| formula | symmetry | functional | remark | result |
|---|---|---|---|---|
| Mg3Ag4In2Ga2 | P-3m1, no. 164 | DFT-r2SCAN | metallic, and in good metals electrons carry most of the heat | K/μ 3.77; speed of sound (longitudinal) 3.63 km/s; transverse sound velocity 1.61 km/s; average speed of sound 1.81 km/s; Debye temp. 199 K; glass limit of κ_lat 0.52 W/(m K) |
| SrPd3Sn | Imma, no. 74 | DFT-r2SCAN | - | mean atomic volume 22.8 Å^3/atom |
| Zn2Ge3O8 | C2/m | DFT-HSE06 | - | calculated VBM–CBM gap 4.19 eV |
| TaWMoCr | F-43m, no. 216 | DFT-r2SCAN | - | real relative permittivity (n² − k²) at 633 nm 3.7; imaginary permittivity ε″ at 633 nm 25 |
| TiRhPdGe | I-4m2 | DFT-r2SCAN | - | imaginary part of the dielectric constant due to interband transitions at 3 eV 20; imaginary part of the dielectric constant due to interband transitions at 5 eV 8.2 |
| LiMg2ScS4 | P2/m, no. 10 | DFT-r2SCAN | - | electron DOS effective mass 1.1 m_e; effective density of states for electrons at T = 300 K 2.9e+19 per cm³; energy offset of the second conduction band from the first 1.34 eV; hole eff. mass 0.97 m_e; hole density-of-states effective mass 1.5 m_e; VB effective density of states at 300 K 4.7e+19 per cm³ |
| V2CrFe | P4/mmm | DFT-r2SCAN | - | formation energy -0.08 eV per atom |
| Ta2Nb6W | P-1, no. 2 | DFT-r2SCAN | - | reflectance at 450 nm 54 %; reflectance at 550 nm 52 %; reflectance at 633 nm 54 %; reflectance at 650 nm 54 % |